First-principles data

## ZnAu5 (P-62m), uniaxial strain ε = -1.5% along [0001]
HSE06 hybrid DFT results
electronic DOS in a window of about ±0.2 eV centered on the Fermi energy: 0.224 states/eV per atom